DFT results

crystal; space group; system; theory; remark; result
Mo2V2S3Te5; P3m1; neutral vanadium on the Te site (site 5 of 5), supercell of 36 atoms; r2SCAN+rVV10; doubtful; "density of states N(E) averaged over approximately E_F ± 0.4 eV 0.296 states/eV per atom; near-E_F spin polarization -12.50 %; total spin magnetic moment of the cell 4.23 μB; maximum local spin moment 2.319 μB"
YVOSe2; C2/m; Ba replacing Y, 1/6 substitution; PBEsol+DMFT; -; "maximum PM-phase persistent d-shell moment 2.101 μB; largest equal-time local magnetic moment of any d shell 2.471 μB"